Calculated properties

| crystal | symmetry | system | theory | remark | γ_surf [J/m²] |
|---|---|---|---|---|---|
| Bi4ZnMgSr2(100) surface | #119 | t_film = 4.5 Å | DFT-PBEsol | - | 0.5 |
| TaNb2 | Cmmm | (010) surface, 20.8 Å film | DFT-PBEsol | - | 2.5 |
| HfPo(10-10) surface | #194 | t_film = 9.6 Å | PET-MAD-S 1.6 (machine-learned potential) | - | 0.4 |
| Ni2Co3Fe(11-20) surface | #156 | t_film = 7.4 Å | DFT-PBEsol | - | 2.8 |
| Cd3Mg2Se2Te3(100) surface | #44 | t_film = 6.7 Å | DFT-r2SCAN | doubtful: the cells may differ in a second way, such as a distortion that only some of them made, so their differences needn't come from the stated change | 0.4 |
| PtCo2(100) surface | #62 | t_film = 7.7 Å | DFT-PBEsol | - | 2.6 |
| Ag2RhSr4(110) surface | #12 | t_film = 13.2 Å | r2SCAN+rVV10 | doubtful: it includes the strain energy of another functional's geometry | 0.7 |
| Gd2S3-type scandia(100) surface | #62 | t_film = 8.4 Å | DFT-r2SCAN | - | 0.8 |
| Ag5IrCa6(010) surface | #65 | t_film = 7.6 Å | MACE-MPA-0 (machine-learned potential) | - | 0.5 |
| La2YScO6 | P21/c | (010) surface, 11.8 Å film | DFT-r2SCAN | - | 1.1 |
| HgAg2GeS2Te2(110) surface | #42 | t_film = 15.0 Å | DFT-PBEsol | - | 0.2 |
| valentinite (antimony(III) oxide) | - | (001) surface plane, t_film = 5.4 Å | MACE-MPA-0 (machine-learned potential) | doubtful | 0.6 |
| MgBeZn2Te4 | P3m1 | (11-20) surface, 10.6 Å film | DFT-r2SCAN | - | 0.2 |
| Y3PtPd2In3 | P-62m | (10-10) surface, 13.1 Å film | DFT-HSE06 | doubtful: it includes the strain energy of another functional's geometry | 1.3 |
| IrFe4(110) surface | #87 | t_film = 13.7 Å | DFT-PBEsol | - | 3.0 |
| PdCoFeMn(110) surface | #99 | t_film = 5.8 Å | DFT-r2SCAN | - | 1.8 |
| NbK3Se2Te2(110) surface | #42 | t_film = 16.2 Å | DFT-r2SCAN | - | 0.2 |
| AlTi4GeN2(11-20) surface | #187 | t_film = 7.4 Å | PET-OMat-S (machine-learned potential) | - | 2.0 |
| AlGa2NAs2(010) surface | #8 | t_film = 7.5 Å | mBEEF | doubtful: it includes the strain energy of another functional's geometry | 0.6 |
| GaZn2CuY4(11-20) surface | #166 | t_film = 7.4 Å | DFT (LDA) | doubtful: it includes the strain energy of another functional's geometry | 1.2 |
| GaPdBa(001) surface | #198 | t_film = 10.2 Å | DFT (LDA) | doubtful: it includes the strain energy of another functional's geometry | 0.9 |
| MnAgSe2(10-10) surface | #164 | t_film = 6.5 Å | DFT-PBEsol | - | 0.4 |
| Co2Al5 | R-3m | (11-20) surface, 4.1 Å film | MACE-MPA-0 (machine-learned potential) | - | 1.5 |
| VNi5 | C2/m | (110) surface, 9.4 Å film | DFT-r2SCAN | - | 2.8 |